amorphous In-Ga oxide (In:Ga = 1:5), Ga atom (bonded to 5 O at 1.81 to 2.20 Å), defect-free, quenched sample 5 / LAK on r²SCAN geometries (remark: such values missed their lab check; a learned potential made the glass; the sign means little, as η is near 1) / C_Q (e²qQ/h) of ⁷¹Ga -23.4 MHz
Ga$_{2}$O$_{3}$ with an amorphous structure, Ga atom (bonded to 4 O; 2.66 Å from the defect) at an O vacancy holding one H (charge -1; as H on metal; the missing O was bonded to 3 Ga; nearest metals Ga at 2.0 Å, Ga at 2.0 Å, Ga at 2.6 Å, Ga at 2.7 Å and Ga at 3.0 Å) / HSE06 on r²SCAN geometries (remark: such values missed their lab check; a learned potential made the glass; metals trap two of the electrons) / C_Q (e²qQ/h) of ⁷¹Ga 9.5 MHz
amorphous Ga-Zn oxide (Ga:Zn = 5:1), Ga atom (bonded to 5 O; 3.65 Å from the defect) at an O vacancy holding one H (charge +1; as H on metal; the missing O was bonded to 3 Ga; nearest metals Ga at 1.6 Å, Ga at 1.9 Å, Ga at 2.3 Å, Ga at 3.2 Å and Ga at 3.6 Å) / HSE06 on r²SCAN geometries (remark: such values missed their lab check; a learned potential made the glass; includes a lasting rearrangement of the glass) / C_Q (e²qQ/h) of ⁷¹Ga -23.2 MHz